Calculated properties

crystal & space group & case & functional & result & measured \\
\hline
wurtzite AlN & P6$_3$mc, no. 186 & - & GW (G₀W₀@PBE) & computed band gap 5.80 eV & band gap 6.2 eV (wurtzite, 298 K) \\
Na$_4$IrO$_4$ & I4/m, no. 87 & at 10 GPa & DFT (PBEsol) & volume 11.5 Å³ per atom & - \\